First-principles data

HSE06 on r²SCAN+rVV10 geometries predicts that a freestanding (010)-oriented monoclinic HfO₂ (P21/c) thin film with a thickness of 6 cation layers (3 H₂O(ads) per side per cell, cell area 26 Å²) (remark: not checked against measurements; some molecules are loosely bound and turn easily; sensitive to the arrangement of H; the k-mesh can miss a band edge) has a bulk-referenced electron affinity (average of the two surfaces) of 0.80 eV.
r²SCAN+rVV10 predicts that a free-standing (100) film of 6 cation layers cut from monoclinic (P21/c) ZrO2 (2×1 cell, bare) (remark: not checked against measurements; the k-mesh can miss a band edge) has a bulk-referenced electron affinity (average of the two surfaces) of 3.64 eV.
HSE06 on r²SCAN+rVV10 geometries gives a freestanding (011)-oriented monoclinic Hf₀.₅Zr₀.₅O₂ (P21/c) thin film with a thickness of 8 cation layers (Hf and Zr occupying alternate planes, +1.5% equibiaxial strain, adsorbate-free) (remark: not checked against measurements; the k-mesh can miss a band edge) an E_vac − E_CBM(bulk) at the surface with the higher vacuum level of 1.57 eV and an electron affinity from the bulk CBM at the surface with the lower vacuum level of 1.55 eV.